Simulation summary

Fe13Si3 (Amm2) | r2SCAN | shortest Fe–Si distance: 2.40 Å | distance between nearest iron atoms: 2.43 Å
Ni3Rh (C2/m) | r2SCAN | Ni 3d partial density of states at the Fermi level per eV per Ni atom: 1.01 | Rh 4d partial density of states at the Fermi level per eV per Rh atom: 0.74
O4PZr (Cm) | r2SCAN | elastic shear modulus: 52.7 GPa | elastic modulus: 132 GPa | negative ratio of transverse to axial strain: 0.25 | volumetric mass density: 3.74 g cm⁻³ | bulk modulus: 79.9 GPa | universal anisotropy index A^U: 1.3
CaLaRu2Sn2 (P4mm), 99Ru Mössbauer spectrum | r2SCAN | isomeric shift of ruthenium referred to Ru metal: -0.52 mm/s | Ru quadrupole interaction eQV_zz: 0.26 mm/s | principal component of the electric field gradient at the ruthenium site: 3.30 ×10²¹ V/m² | electric field gradient asymmetry η at the ruthenium nucleus: 0.68
HfMo4 (C2/m) | r2SCAN | Hf 5d partial density of states at the Fermi level per eV per Hf atom: 0.51 | Mo 4d partial density of states at the Fermi level per eV per Mo atom: 0.43
AtBa2Bi (R-3m) | r2SCAN+rVV10 | mh (∥ ab): 1.6 m0 | effective hole mass along the crystallographic c axis: 2.5 m0
NbO4V (P2/c) | r2SCAN+U | electron DOS mass mde: 6.2 m0 | conduction band effective density of states Nc at 300 K: 3.9e+20 cm⁻³ | CB1–CB2 separation within the CBM spin channel: 0.00 eV | effective hole mass: 6.6 m0 | mh* (DOS): 7.6 m0 | valence band effective density of states Nv at 300 K: 5.3e+20 cm⁻³
Mo6Ta (R-3) | r2SCAN | elastic shear modulus: 120 GPa | elastic modulus: 313 GPa | negative ratio of transverse to axial strain: 0.30 | volumetric mass density: 11.3 g cm⁻³ | bulk modulus: 263 GPa | universal anisotropy index A^U: 0.27
CuTa2V3 (P63/mmc) | r2SCAN | principal component of the electric field gradient at the tantalum site: -4.96 ×10²¹ V/m² | electric field gradient asymmetry η at the tantalum nucleus: 0.00 | magnitude of the Ta quadrupole coupling constant: 380 MHz | highest NQR transition frequency for Ta: 81.4 MHz | principal component of the electric field gradient at the vanadium site: 3.36 ×10²¹ V/m² | electric field gradient asymmetry η at the vanadium nucleus: 0.56
Ca2In2LaMg2 (R-3m) | r2SCAN | electric field gradient asymmetry η at the indium nucleus: 0.00 | magnitude of the In quadrupole coupling constant: 51.2 MHz | highest NQR transition frequency for In: 8.53 MHz
Ag7CuF12 (R-3) | r2SCAN | shortest Cu–F distance: 1.92 Å | shortest Ag–F distance: 2.14 Å
Ag3YZn2 (P63/mmc) | r2SCAN | reflectivity (450 nm): 56 % | reflectivity (550 nm): 70 % | reflectivity (633 nm): 76 % | reflectivity (650 nm): 77 %